Computed values

[hybrid DFT (HSE06)] 1T''-NbTe2: electronic density of states near the Fermi level (within about 0.2 eV) = 0.299 states/eV per atom
[r²SCAN+SOC] V2NbCo3 in P4/mmm: electronic density of states near the Fermi level (within about 0.2 eV) = 0.880 states/eV per atom, maximum spin magnetic moment on a single atom = 1.420 Bohr magnetons, maximum absolute site-resolved orbital moment m_orb = 0.035 Bohr magnetons
[DFT (LDA)] scandium indium oxide Sc2InO in R-3m, at 3 GPa: electronic density of states near the Fermi level (within about 0.2 eV) = 0.306 states/eV per atom, avg. Fermi velocity vF = 4.909 10⁵ m/s
[AM05] In2Ga2SeTe3 in R3m, -3.6% biaxial strain in the (0001) plane (remark: doubtful): electronic density of states near the Fermi level (within about 0.2 eV) = 0.335 states/eV per atom
[TM] Ti-Fe-Ga compound Ti3Fe4Ga in P4/mmm, +1.5% biaxial strain in the (001) plane (remark: doubtful): electronic density of states near the Fermi level (within about 0.2 eV) = 0.546 states/eV per atom
[MS-B86bl] Na3Ga in P4/mmm: electronic density of states near the Fermi level (within about 0.2 eV) = 0.568 states/eV per atom, avg. Fermi velocity vF = 6.555 10⁵ m/s
[DFT (r2SCAN)] Hf2AlN in R-3m: electronic density of states near the Fermi level (within about 0.2 eV) = 0.330 states/eV per atom, avg. Fermi velocity vF = 5.427 10⁵ m/s
[DFT (LDA)] vanadium selenide V2Se in P4/nmm, +0.8% uniaxial strain along [001]: electronic density of states near the Fermi level (within about 0.2 eV) = 0.848 states/eV per atom
[DFT (r2SCAN)] W-Ag compound WAg in Pm-3m: electronic density of states near the Fermi level (within about 0.2 eV) = 1.188 states/eV per atom, avg. Fermi velocity vF = 3.897 10⁵ m/s
[LDA (VWN)] WMoN2 in R-3m: electronic density of states near the Fermi level (within about 0.2 eV) = 0.750 states/eV per atom, avg. Fermi velocity vF = 4.979 10⁵ m/s
[WC] Ir2Ni2Ge3Si in Pm, +3% biaxial strain in the (010) plane: electronic density of states near the Fermi level (within about 0.2 eV) = 0.405 states/eV per atom
[hybrid DFT (HSE06)] AlB2-type HfB2, +2% uniaxial strain along [1-100]: electronic density of states near the Fermi level (within about 0.2 eV) = 0.084 states/eV per atom
[DFT (LDA)] Ir-Ti-Al compound IrTi4Al5 in P4/mmm: electronic density of states near the Fermi level (within about 0.2 eV) = 0.817 states/eV per atom
[DFT (r2SCAN)] Ca-Au-Sn compound CaAu2Sn7 in I4/mmm, +1.5% uniaxial strain along [001]: electronic density of states near the Fermi level (within about 0.2 eV) = 0.399 states/eV per atom, σ (uniaxial, tension positive) = 0.648 GPa
[DFT (r2SCAN)] magnesium iridium copper oxide Mg2IrCuO6 in R3: electronic density of states near the Fermi level (within about 0.2 eV) = 0.648 states/eV per atom
[DFT (LDA)] PdHBr6 in C2/m: electronic density of states near the Fermi level (within about 0.2 eV) = 0.792 states/eV per atom
[DFT (r2SCAN)] Sc4In3Te in Cmmm: electronic density of states near the Fermi level (within about 0.2 eV) = 0.687 states/eV per atom
[DFT (r2SCAN)] barium copper silicide BaCu2Si in Pmmn: electronic density of states near the Fermi level (within about 0.2 eV) = 0.312 states/eV per atom
[hybrid DFT (HSE06)] TiAgSi2 in P4/nmm, on the lattice of HfAgSi2: electronic density of states near the Fermi level (within about 0.2 eV) = 0.478 states/eV per atom
[DFT (LDA)] VHf2SeS5 in Cm, at 2 GPa: electronic density of states near the Fermi level (within about 0.2 eV) = 0.487 states/eV per atom, degree of spin polarisation around EF = 91.97 %, maximum spin magnetic moment on a single atom = 0.967 Bohr magnetons
[HSEsol] Ti-Co-Cu-Zn compound TiCoCuZn in F-43m: electronic density of states near the Fermi level (within about 0.2 eV) = 0.258 states/eV per atom, degree of spin polarisation around EF = 39.87 %, Hill-averaged shear modulus GH = 80.63 GPa, Hill-averaged Young's modulus = 204.8 GPa, elastic constant C11 = 202.0 GPa, elastic constant C12 = 121.5 GPa
[hybrid DFT (HSE06)] cobalt nitride Co3N in P6322, +1.6% biaxial strain in the (10-10) plane: electronic density of states near the Fermi level (within about 0.2 eV) = 0.092 states/eV per atom, degree of spin polarisation around EF = 38.27 %, maximum spin magnetic moment on a single atom = 1.499 Bohr magnetons
[hybrid DFT (HSE06)] Co-Ni-Ga compound CoNi2Ga in P4/mmm, -3% biaxial strain in the (001) plane, other dimensions held: electronic density of states near the Fermi level (within about 0.2 eV) = 0.333 states/eV per atom, degree of spin polarisation around EF = -20.04 %, maximum spin magnetic moment on a single atom = 2.013 Bohr magnetons, energy relative to the unstrained structure = 23.92 meV per atom, half-trace of the in-plane stress tensor (compression negative) = -11.71 GPa
[DFT (r2SCAN)] copper bismuth sulfide Cu3BiS4 in P-43m: electronic density of states near the Fermi level (within about 0.2 eV) = 0.590 states/eV per atom
[MS-B86bl] W-Ru-Ni compound W2Ru5Ni in Amm2, -2% biaxial strain in the (001) plane: electronic density of states near the Fermi level (within about 0.2 eV) = 0.601 states/eV per atom
[WC] barium tantalum phosphide BaTaP2 in R-3m: electronic density of states near the Fermi level (within about 0.2 eV) = 0.597 states/eV per atom, avg. Fermi velocity vF = 4.023 10⁵ m/s
[r²SCAN+D3(BJ)] Si2C3 in Imma, +2.4% biaxial strain in the (010) plane, other dimensions held (remark: doubtful: the k-mesh, or the interpolation on it, may be too coarse): electronic density of states near the Fermi level (within about 0.2 eV) = 0.214 states/eV per atom
[DFT (r2SCAN)] CuAlO2 in I-42d: electronic density of states near the Fermi level (within about 0.2 eV) = 0.431 states/eV per atom
[DFT (r2SCAN)] tin cadmium sulfide Sn3CdS4 in Pm-3m, -2.4% biaxial strain in the (001) plane, other dimensions held: electronic density of states near the Fermi level (within about 0.2 eV) = 0.131 states/eV per atom, energy relative to the unstrained structure = 15.53 meV per atom, half-trace of the in-plane stress tensor (compression negative) = -4.512 GPa
[DFT (PBEsol)] Au-Pd compound AuPd3 in Cmmm, at 4.5 GPa: electronic density of states near the Fermi level (within about 0.2 eV) = 1.457 states/eV per atom, avg. Fermi velocity vF = 2.831 10⁵ m/s
[WC] Nb2Co3Cu in R-3m, -1% biaxial strain in the (10-10) plane: electronic density of states near the Fermi level (within about 0.2 eV) = 1.327 states/eV per atom
[HSE12s] Sc4AlSeS2 in P2/m: electronic density of states near the Fermi level (within about 0.2 eV) = 0.345 states/eV per atom